Zr4Pd4Li3Ag (Imm2) by r²SCAN => ΔE_f -0.4 eV per atom
TaVAl (Imma) by BEEF-vdW => volume 16 Å³/atom
Ag2ZnZrTe4 (I-4) by r²SCAN => effective mass of electrons 0.51 m_0
MgY2GeO6 (R-3) by PBEsol => calculated min. direct gap 4.914 eV
AgSO4 (P-1), +3% biaxial strain in the (010) plane by PBEsol => lowest ω_opt(Γ) (< 0 if imaginary) 63.30 1/cm
TiVN (P4/nmm) by MACE-MPA-0 (machine-learned potential) => incompressibility 212 GPa
LaPt5 (P6/mmm) by r2SCAN-L => electronic DOS in a window of about ±0.2 eV centered on the Fermi energy 0.660 states/eV per atom
MgAgCl3 (R-3), +1.5% biaxial strain in the (0001) plane by r²SCAN (remark: without LO-TO splitting) => highest-frequency Γ mode without LO–TO splitting 281 1/cm
ordered Mg0.5Cd0.5Se (P-4m2), on the lattice of MgCdS2 by B3PW91 => calculated min. direct gap 3.077 eV
NaLa2TaS4O2 (P1) by r²SCAN => calculated E_g 1.9 eV
TiNbSi2As2 (P4mm) by HSE06 => electronic DOS in a window of about ±0.2 eV centered on the Fermi energy 0.237 states/eV per atom
Ra2SO (Imm2) by HISS => calculated E_g 3.3 eV
Sr2La2O2S3 (C2/m) by HISS => calculated min. direct gap 3.794 eV
3R-WS2 (R3m), +1.2% biaxial strain in the (0001) plane by PBEsol => calculated E_g 1.0 eV; vs observed: unstrained WS2 (3R, R3m): optical gap 2.07 eV
K4HClBr2 (P2/m), +1.5% biaxial strain in the (001) plane by r²SCAN => lowest ω_opt(Γ) (< 0 if imaginary) 46.80 1/cm, ε_∞ (isotropic average) 2.417, isotropically averaged refractive index n(λ → ∞) 1.555
Au2PSe4 (I-42m), on the lattice of Cu2PSe4 by HSE06 => electronic DOS in a window of about ±0.2 eV centered on the Fermi energy 0.618 states/eV per atom